Simulation summary

With r²SCAN+D3(BJ), we obtain for monoclinic SnH7N3O3 in P2_1/c an atomic volume of 10.8 Å³/atom.

With r2SCAN meta-GGA, we obtain for orthorhombic Rh5CuAl6 in Cmmm a Debye temperature from elastic wave velocities of 442.1 K.

With r2SCAN meta-GGA, we obtain for orthorhombic Sc2IrCoGa4 in Amm2 (-1% equibiaxial strain in (001)) an atomic volume of 15.9 Å³/atom.

With PET-OMAD-S (machine-learned potential), we obtain for B4AlP3As2 in Imm2 a bulk modulus B of 128 GPa.

Calculations on monoclinic Cs2H2Te in C2/c (+1% equibiaxial strain in (010)) with r2SCAN meta-GGA yield a computed minimum direct energy gap of 3.283 eV.

With r2SCAN meta-GGA, we obtain for Cd3Cu3TeS3Se2 in Cm a mass density of 5.403 g/cc, a nearest-neighbor distance averaged over all atoms of 2.367 Å, a lattice constant a of 17.58 Å, a b-axis length of 3.990 Å, a unit-cell parameter c of 8.158 Å and an angle between the a and c axes of the conventional cell of 102.3 degrees.

Calculations on rhombohedral Fe4ZnGa3 in R-3m (uniaxially strained by -1.6% along [1-100]) with HSE06 hybrid DFT yield a computed band-gap energy of 0.00 eV.

With vdW-DF2, we obtain for FeSi in P21/c (+1.6% uniaxial strain along [100]) a D(E) averaged from about 0.2 eV below to about 0.2 eV above E_F of 0.931 states/eV per atom, a near-E_F spin polarization of -42.67 %, a largest local spin magnetic moment μ_spin of 0.921 μB, an energy relative to the unstrained structure of 2.454 meV per atom and a uniaxial stress (tension positive) of 3.975 GPa.

With SevenNet-l3i5 (machine-learned potential), we obtain for monoclinic Mo4WAl in C2/m (+2% equibiaxial strain in (001)) an atomic volume of 16.0 Å³/atom.

With r²SCAN+rVV10, we obtain for monoclinic WSn2PtS8 in P2/m a ΔE_f of -0.50 eV atom⁻¹.

With optB86b-vdW, we obtain for triclinic C12H11Cl3CoN6 in P-1 (at p = 2 GPa) a magnetic moment of 0.09 μ_B/atom.

Calculations on orthorhombic SnBe3S3Se in Pmm2 with PET-OMat-S (machine-learned potential) yield a lowest zone-center optical phonon frequency (negative if imaginary) of 35.69 cm^-1.

With r2SCAN meta-GGA, we obtain for VRh in Cmmm (-3% biaxial strain in the (001) plane, other dimensions held) a D(E) averaged from about 0.2 eV below to about 0.2 eV above E_F of 0.522 states/eV per atom, a mean Fermi speed of 3.304 10⁵ m/s, an energy relative to the unstrained structure of 50.73 meV per atom and a mean in-plane stress σ_∥ (positive = tensile) of -21.39 GPa.

Calculations on Yb2PdPtSb2 in P-4m2 with DFT (PBEsol) yield a lattice constant a of 4.609 Å, a unit-cell parameter c of 6.517 Å and a mass density of 10.69 g/cc.

Calculations on InAl5NAs5 in P3m1 with M05-2X yield a computed minimum direct energy gap of 2.054 eV.

Calculations on cubic Cs2HfBr6 (in the unit cell of Cs2PoBr6) with r²SCAN+SOC yield a computed minimum direct energy gap of 3.594 eV.

With HSE06+BSE, we obtain for WO3 in P6322 (on the lattice of TeO3) a median of the energy distribution of optical transitions of 4.591 eV.

With PET-OMat-S+D3(BJ) (machine-learned potential), we obtain for orthorhombic CH4N2O in Pnma an atomic volume of 8.4 Å³/atom.

With HISS, we obtain for monoclinic TaRuCu3Pt in Cm (Cm site ordering, fraction of unlike pairs = 33%) (remark: doubtful: it includes the strain energy of another functional's geometry) a ΔE relative to the R3m configuration of 1.151 meV per atom.

With DFT (PBEsol), we obtain for monoclinic Sr2Cu6Sn in C2/m a lowest zone-center optical phonon frequency (negative if imaginary) of 64.22 cm^-1.

With DFT-LDA, we obtain for rhombohedral MnCo4Te6 in R-3 (-3% equibiaxial strain in (0001)) (remark: not the ground state) a magnetic moment of 0.29 μ_B/atom.

With r2SCAN meta-GGA, we obtain for rhombohedral MgCdZn2O4 in R3m (uniaxially strained by +2% along [0001]) an energy relative to the unstrained structure of 2.879 meV per atom and a uniaxial stress (tension positive) of 3.687 GPa.

With r2SCAN meta-GGA, we obtain for trigonal Sr2CdH6 in P-3m1 an atomic volume of 12.6 Å³/atom.

Calculations on hexagonal Cu3Ni in P6_3/mmc (in the unit cell of Cu3Al) with MS-PBEl yield a D(E) averaged from about 0.2 eV below to about 0.2 eV above E_F of 0.544 states/eV per atom.

With DFT-LDA, we obtain for Ca2Au2AsSb in P3m1 a D(E) averaged from about 0.2 eV below to about 0.2 eV above E_F of 0.127 states/eV per atom.

Calculations on triclinic N in P-1 (at p = 1 GPa) with rev-vdW-DF2 yield an average electron effective mass of 1.15 m₀.

With r2SCAN meta-GGA, we obtain for orthorhombic Pb4TiRuO8 in Cmmm an atomic volume of 14.2 Å³/atom.

With DFT (PBEsol), we obtain for FeHfF6 in R-3 a mass density of 4.435 g/cc, a nearest-neighbor distance averaged over all atoms of 1.996 Å, a lattice constant a of 5.690 Å, a unit-cell parameter c of 13.95 Å and a mean distance d_avg of the 6 nearest atoms from the Fe site of 2.040 Å. In the lab, it shows c = 14.03 Å (LiSbF6 type, low-temperature form, at or below 258 K).

Calculations on Hf2Nb3MoC4 in P3m1 with PET-OMat-S (machine-learned potential) yield an atomic volume of 13.9 Å³/atom.

With r2SCAN meta-GGA, we obtain for hexagonal Na2PbSnO4 in P-6m2 a lattice constant a of 3.975 Å, a unit-cell parameter c of 9.327 Å, a mass density of 5.672 g/cc and a nearest-neighbor distance averaged over all atoms of 2.170 Å.

With HLE16, we obtain for KAg3HgC6N6 in P312 (remark: doubtful) an average electron effective mass of 2.66 m₀.

Calculations on rhombohedral KRuS3 in R-3m with mBJ (remark: doubtful: the cells may differ in a second way, such as a distortion that only some of them made, so their differences needn't come from the stated change) yield an optical reflectance for 589 nm light of 30.42 %, an optical constant n at 589 nm of 2.423, an optical constant k at λ = 589 nm of 1.487, an optical constant n at 193 nm of 2.009 and an optical constant k at λ = 193 nm of 1.211.